Computed values

r²SCAN+rVV10 run on α-cristobalite SiO2(101) with single silanols (one OH per surface Si) at 4.9 per nm², reaction O-Mn(iPr-amd)* + H2O + H2O → O-Mn(OH)* + HiPr-amd + H2O (co-reactant's ligand exchange; following O-H* + Mn(iPr-amd)2 → O-Mn(iPr-amd)* + HiPr-amd; the grafted Mn is bonded to one O and one OH of the surface; iPr-amd = N,N'-diisopropylacetamidinato), surface cell area 1.63 nm² (remark: this method missed its lab check on barriers; a barrierless path may exist; a lower path may exist) finished: activation barrier (from the adsorbed state) = 0.56 eV, transition-state energy (relative to the separated reactants) = -0.83 eV, reverse barrier (from the adsorbed products) = 0.66 eV, overall barrier (largest rise from any state to a later one, desorption included) = 2.17 eV